C₁₂H₁₀ClFN₂O₂ (space group P1̄, triclinic); r2SCAN+rVV10; electron effective mass m* 6.40 m_0
Ca₂Ag₃Sn₅ (space group Cmc2₁, orthorhombic); DFT (r2SCAN); silver 4d occupation number per atom 9.8; centre of gravity of the occupied Ag 4d states with respect to the Fermi energy -5.49 eV; tin 5s occupation number per atom 1.7; centre of gravity of the occupied Sn 5s states with respect to the Fermi energy -7.25 eV; tin 5p occupation number per atom 3.0; centre of gravity of the occupied Sn 5p states with respect to the Fermi energy -2.91 eV
Co₂GaAl (space group P4/mmm, tetragonal); DFT (r2SCAN); Co 3d PDOS at EF (states/eV/Co atom) 0.30; Ga 4s PDOS at EF (states/eV/Ga atom) 0.005; Ga 4p PDOS at EF (states/eV/Ga atom) 0.079; Al 3p PDOS at EF (states/eV/Al atom) 0.089
La3Pd2Ga9 (space group Immm); DFT (r2SCAN); reflectance at 450 nm 55 %; reflectance at 550 nm 62 %; reflectance at 633 nm 61 %; reflectance at 650 nm 61 %
TiPd₁₂Sb₃ (space group P4/mmm, tetragonal); DFT (r2SCAN); mean imaginary part of the interband dielectric function from 800 to 2500 nm 39
CsLaS2 (space group R-3m); r2SCAN+rVV10; mn* parallel to the (001) plane 0.57 m_0; conduction-band effective mass along c 0.61 m_0
Y4Al (space group I4/m); DFT (r2SCAN); maximum ρλ over the transport axes 45.4 ×10⁻¹⁶ Ω m²
BaMg₃Rh (space group Pm3̄m, cubic); DFT (r2SCAN); K0 43 GPa